Computed values

With r2SCAN+rVV10, we obtain for tetragonal SrLa2Bi2 intermetallic (P4/mbm) a ħω_p of 1.11 eV, a root-mean-square Fermi velocity of 2.46 ×10⁵ m/s, a ρ_0λ product of 101 ×10⁻¹⁶ Ω m², a minimum plasma frequency of 1.08 eV, a maximum plasma energy ħω_p of 1.13 eV and a product of resistivity and electron mean free path along the most favourable axis of 96.7 ×10⁻¹⁶ Ω m².
Calculations on orthorhombic Cu2NiGeO4 (Fmm2) with r2SCAN+U yield a ħω_p of 0.88 eV, a root-mean-square Fermi velocity of 1.65 ×10⁵ m/s, a ρ_0λ product of 158 ×10⁻¹⁶ Ω m², a minimum plasma frequency of 0.80 eV, a maximum plasma energy ħω_p of 0.97 eV and a product of resistivity and electron mean free path along the most favourable axis of 114 ×10⁻¹⁶ Ω m².
Calculations on La5PtZn2 (Pbam) with r²SCAN yield a ħω_p of 2.19 eV, a root-mean-square Fermi velocity of 2.44 ×10⁵ m/s, a ρ_0λ product of 26.4 ×10⁻¹⁶ Ω m², a minimum plasma frequency of 2.09 eV, a maximum plasma energy ħω_p of 2.29 eV and a product of resistivity and electron mean free path along the most favourable axis of 23.9 ×10⁻¹⁶ Ω m².
Calculations on TiNbMnFe (F-43m) with r²SCAN yield a ħω_p of 3.68 eV, a root-mean-square Fermi velocity of 4.93 ×10⁵ m/s and a ρ_0λ product of 19.3 ×10⁻¹⁶ Ω m².
Calculations on La2RhBi4 (P-4m2) with r2SCAN+rVV10 yield a ħω_p of 3.46 eV, a root-mean-square Fermi velocity of 4.05 ×10⁵ m/s, a ρ_0λ product of 19.5 ×10⁻¹⁶ Ω m², a minimum plasma frequency of 1.10 eV, a maximum plasma energy ħω_p of 4.16 eV and a product of resistivity and electron mean free path along the most favourable axis of 13.7 ×10⁻¹⁶ Ω m².
Calculations on monoclinic La4Bi2PN2 (C2/m) with r2SCAN+rVV10 yield a ħω_p of 2.20 eV, a root-mean-square Fermi velocity of 4.52 ×10⁵ m/s, a ρ_0λ product of 53.7 ×10⁻¹⁶ Ω m², a minimum plasma frequency of 0.66 eV, a maximum plasma energy ħω_p of 3.50 eV and a product of resistivity and electron mean free path along the most favourable axis of 26.0 ×10⁻¹⁶ Ω m².
With r²SCAN, we obtain for tetragonal CrMn5Co2 intermetallic (I4/mmm) a ħω_p of 2.73 eV, a root-mean-square Fermi velocity of 3.14 ×10⁵ m/s, a ρ_0λ product of 22.3 ×10⁻¹⁶ Ω m², a minimum plasma frequency of 2.71 eV, a maximum plasma energy ħω_p of 2.74 eV and a product of resistivity and electron mean free path along the most favourable axis of 22.0 ×10⁻¹⁶ Ω m².
Calculations on orthorhombic Mn6FeCo5 intermetallic (Immm) with r²SCAN yield a ħω_p of 2.75 eV, a root-mean-square Fermi velocity of 2.51 ×10⁵ m/s, a ρ_0λ product of 18.3 ×10⁻¹⁶ Ω m², a minimum plasma frequency of 2.66 eV, a maximum plasma energy ħω_p of 2.91 eV and a product of resistivity and electron mean free path along the most favourable axis of 16.2 ×10⁻¹⁶ Ω m².
With r2SCAN+rVV10, we obtain for SrTi3Bi4 (Fmmm) a ħω_p of 2.39 eV, a root-mean-square Fermi velocity of 4.06 ×10⁵ m/s, a ρ_0λ product of 35.4 ×10⁻¹⁶ Ω m², a minimum plasma frequency of 0.53 eV, a maximum plasma energy ħω_p of 2.92 eV and a product of resistivity and electron mean free path along the most favourable axis of 23.9 ×10⁻¹⁶ Ω m².
Calculations on tetragonal AgCu2GeSe4 (I-42m) with r²SCAN yield a ħω_p of 2.54 eV, a root-mean-square Fermi velocity of 2.75 ×10⁵ m/s, a ρ_0λ product of 23.5 ×10⁻¹⁶ Ω m², a minimum plasma frequency of 2.45 eV, a maximum plasma energy ħω_p of 2.58 eV and a product of resistivity and electron mean free path along the most favourable axis of 22.7 ×10⁻¹⁶ Ω m².
Calculations on cubic La2FeGa6 intermetallic (Fm-3m) with r²SCAN yield a ħω_p of 4.12 eV, a root-mean-square Fermi velocity of 6.40 ×10⁵ m/s, a ρ_0λ product of 20.2 ×10⁻¹⁶ Ω m² and a charge-current spin polarization P_j of 5 %.
Calculations on hexagonal Ba3In intermetallic (P63/mmc) with r²SCAN yield a ħω_p of 1.74 eV, a root-mean-square Fermi velocity of 3.67 ×10⁵ m/s, a ρ_0λ product of 63.0 ×10⁻¹⁶ Ω m², a minimum plasma frequency of 1.38 eV, a maximum plasma energy ħω_p of 2.30 eV and a product of resistivity and electron mean free path along the most favourable axis of 38.8 ×10⁻¹⁶ Ω m².